{"compound": "Al5PAsSb3", "space_group": "R3m", "method": "GGA-PBEsol", "remark": "without LO-TO splitting", "highest phonon wavenumber at q = 0 (without LO–TO splitting) [1/cm]": 420}
{"compound": "monoclinic W2O3I4", "space_group": "C2/m", "method": "rVV10", "remark": "without LO-TO splitting", "highest phonon wavenumber at q = 0 (without LO–TO splitting) [1/cm]": 825}
{"compound": "monoclinic Pt2CoFe", "space_group": "Cm", "method": "EAM (force field)", "remark": "without LO-TO splitting", "highest phonon wavenumber at q = 0 (without LO–TO splitting) [1/cm]": 255}
{"compound": "tetragonal Zn4Cu5Ag", "space_group": "P4/mmm", "method": "SevenNet-0 (machine-learned potential)", "remark": "without LO-TO splitting", "highest phonon wavenumber at q = 0 (without LO–TO splitting) [1/cm]": 181}
{"compound": "tetragonal In6Rh4La", "space_group": "I-42m", "method": "PET-MAD-S 1.6 (machine-learned potential)", "remark": "without LO-TO splitting", "highest phonon wavenumber at q = 0 (without LO–TO splitting) [1/cm]": 237}
{"compound": "cubic CoLaSrH6", "space_group": "F-43m", "method": "PET-OMat-S (machine-learned potential)", "remark": "without LO-TO splitting", "highest phonon wavenumber at q = 0 (without LO–TO splitting) [1/cm]": 1231}
{"compound": "MnFeNi2", "space_group": "Pmmm", "method": "PET-OMat-S (machine-learned potential)", "remark": "not the ground state; doubtful: it relaxed to a cell whose proportions differ from the given one's by over 8%; without LO-TO splitting", "highest phonon wavenumber at q = 0 (without LO–TO splitting) [1/cm]": 274}
{"compound": "La2Fe3", "space_group": "P-3m1", "method": "GGA-PBEsol", "remark": "without LO-TO splitting", "highest phonon wavenumber at q = 0 (without LO–TO splitting) [1/cm]": 278}
{"compound": "FeRh2Ge", "space_group": "I4/mmm", "method": "r²SCAN", "remark": "without LO-TO splitting", "highest phonon wavenumber at q = 0 (without LO–TO splitting) [1/cm]": 229}
{"compound": "cubic InAgAuCa", "space_group": "F-43m", "method": "GGA-PBEsol", "remark": "without LO-TO splitting", "highest phonon wavenumber at q = 0 (without LO–TO splitting) [1/cm]": 205}
{"compound": "tetragonal BiAg5Mg4", "space_group": "P4/mmm", "method": "PET-OMat-S (machine-learned potential)", "remark": "without LO-TO splitting", "highest phonon wavenumber at q = 0 (without LO–TO splitting) [1/cm]": 234}
{"compound": "orthorhombic Sn3Ge5C2", "space_group": "Imm2", "method": "PET-OMAD-S (machine-learned potential)", "remark": "without LO-TO splitting", "highest phonon wavenumber at q = 0 (without LO–TO splitting) [1/cm]": 499}